HSE12s gives the (001) surface of Pb5Sn2S7 (space group P-1) (9.2 Å film) a calculated smallest direct gap of 1.098 eV. r²SCAN gives a neutral yttrium antisite on the palladium site (YPd) (next to 8 Au and 4 Pd) in YPd3Au4 intermetallic (space group C2/m, no. 12) (32-atom cell) a density of states within about 0.4 eV of the Fermi level of 0.402 states/eV per atom.